Simulation summary

1. orthorhombic Mn2Co3PtNi2 [Cmmm, orthorhombic]: vdW-DF-cx (remark: doubtful: it includes the strain energy of another functional's geometry) formation energy per atom 0.0 eV per atom
2. monoclinic Cd2Ta2O7 [C2/m, monoclinic]: DFT-PBEsol formation energy per atom -2.2 eV per atom
3. tetragonal Cs3Au2I [P4/mmm, tetragonal]: DFT-PBEsol formation energy per atom -0.7 eV per atom
4. Pt3ZnPbSb [Amm2]: optB88-vdW (remark: doubtful: it includes the strain energy of another functional's geometry) formation energy per atom -0.2 eV per atom
5. tetragonal RbAuS2 [P4/mbm, tetragonal]: DFT (r2SCAN) formation energy per atom -0.7 eV per atom
6. cubic Nb6TeS [Pm-3, cubic]: RPA@r2SCAN formation energy per atom -0.2 eV per atom
7. monoclinic Mg3ZnIn [C2/m, monoclinic]: DFT-PBEsol formation energy per atom -0.1 eV per atom
8. monoclinic Tl2PdHgCl6 [C2/m, monoclinic]: DFT (LDA) (remark: doubtful: it includes the strain energy of another functional's geometry) formation energy per atom -0.8 eV per atom
9. monoclinic MgV2O2F8 [C2/m, monoclinic], 2D sheet, 1 layer: rVV10 formation energy per atom -3.0 eV per atom
10. monoclinic In3Ga3SeTe5 [Cm, monoclinic]: mBEEF (remark: doubtful: it includes the strain energy of another functional's geometry) formation energy per atom -0.4 eV per atom
11. LuAu3 [Pmmn]: DFT (r2SCAN) formation energy per atom -0.7 eV per atom
12. Ti12Al6CN5 [P-31m]: DFT-PBEsol formation energy per atom -1.2 eV per atom
13. triclinic SbAlTe3 [P-1, triclinic]: SCAN+rVV10 (remark: doubtful: it includes the strain energy of another functional's geometry) formation energy per atom -0.2 eV per atom
14. tetragonal BeCu2SiTe4 [I-42m, tetragonal]: optB88-vdW (remark: doubtful: it includes the strain energy of another functional's geometry) formation energy per atom -0.1 eV per atom
15. trigonal Lu2CAt2 [P-3m1, trigonal]: rev-vdW-DF2 (remark: doubtful: it includes the strain energy of another functional's geometry) formation energy per atom -1.0 eV per atom
16. cubic LiO2 [Pa-3, cubic]: r2SCAN+D4 formation energy per atom -0.9 eV per atom